DFT results

Compound  System  Theory  Remark  Result
interstitial O in amorphous InGaZnO4 of low density (4.75 g/cm³)  at a site where it rests at charge 0 as a peroxide ion, with O bonded to Zn at 1.95 Å, In at 2.15 Å, and O bonded to Zn at 2.12 Å, In at 2.29 Å, In at 2.31 Å, Fermi level at the conduction band minimum, against ½O2  DFT (r2SCAN)  a learned potential made the glass; not checked against measurements, and a related check on crystals missed; one site in one model  charged-state formation energy (q = 0) 0.77 eV; charged-state formation energy (q = -2) -0.99 eV
interstitial Cl in amorphous In-Ga-Zn oxide (In:Ga:Zn = 4:2:3)  at a site where it rests at charge -1 as a chloride ion, with Cl bonded to Zn at 2.56 Å, In at 2.60 Å, Zn at 2.82 Å, In at 2.98 Å, Fermi level at the conduction band minimum, against ½Cl2  DFT (r2SCAN)  a learned potential made the glass; not checked against measurements; one site in one model; includes a lasting rearrangement of the glass  charged-state formation energy (q = -1) -0.24 eV
atomic Co adsorbed on Co/Si-terminated CoSi(100) precovered with 9.4 SiCl per nm²  1.17 nm² cell  r²SCAN+rVV10//rev-vdW-DF2  the same calculation in rev-vdW-DF2 missed its lab check on clean surfaces; the slab's lower magnetic state isn't used  formation energy with respect to Co(s) -0.47 eV
CHCHCHCHCHC on Al-terminated γ-TiAl(110)  -  rev-vdW-DF2  this method missed its lab check  formation energy ΔE_f with respect to gaseous CH4 and H2 6.26 eV
one F atom replacing one O atom in amorphous In-Ga-Zn oxide (In:Ga:Zn atomic ratio 1:3:2)  site: O, original coordination: 2 Ga (1.84, 1.85 Å) + 1 Zn (1.99 Å), Fermi level: CBM, reference states: ½F2 and ½O2  HISS  a learned potential made the glass; not checked against measurements; one site in one model  charged-state formation energy (q = +1) 0.52 eV
CH3C(CH)CH3 on Ru(10-15)  -  optB88-vdW//rev-vdW-DF2  the same calculation in rev-vdW-DF2 missed its lab check  formation energy ΔE_f with respect to gaseous CH4 and H2 2.13 eV
interstitial H in amorphous In-Ga-Zn-O with an In:Ga:Zn atomic ratio of 1:4:1  average over sites, Fermi energy at the conduction band bottom, with respect to ½H2  HISS  a learned potential made the glass; not checked against measurements  charged-state formation energy (q = +1) 0.04 eV; energy of formation at charge -1, taking only the hydride form for charge -1 0.47 eV
MoO(NH3)Cl adsorbed on Mo/N-terminated β-Mo2N(001)  -  r²SCAN+rVV10//rev-vdW-DF2  the same calculation in rev-vdW-DF2 missed its lab check  energy of formation from Mo(s), HCl(g), NH3(g), H2O(g) and H2(g) -3.87 eV
atomic Rh adsorbed on Rh(111) precovered with 6.0 N per nm²  1.01 nm² cell  RPBE//rev-vdW-DF2  the same calculation in rev-vdW-DF2 missed its lab check on clean surfaces; the layer has a lower arrangement that the search missed  formation energy with respect to Rh(s) 0.96 eV; shift in adsorption energy vs. the clean surface (positive if weaker) -0.40 eV
N on O's site in amorphous In-Zn oxide (In:Zn = 1:2)  at an O site originally bonded to Zn at 1.92 Å, Zn at 1.99 Å, Zn at 2.06 Å, In at 2.28 Å, Fermi level at the conduction band minimum, against ½N2 and ½O2  DD-PBE0  a learned potential made the glass; not checked against measurements, and a related check on crystals missed; a single hole may be bound too weakly; one site in one model  charged-state formation energy (q = 0) 4.34 eV
CN bound to the silicon-terminated (10-11) face of hexagonal-phase MoSi2  -  rev-vdW-DF2  this method missed its lab check; the surface itself rearranges  energy of formation from CH4(g), NH3(g) and H2(g) 1.90 eV
CHCHCHCHC adsorbed on Si-terminated ZrSi2(021) (axes c < a < b)  -  RPBE//rev-vdW-DF2  the same calculation in rev-vdW-DF2 missed its lab check  formation energy ΔE_f with respect to gaseous CH4 and H2 6.86 eV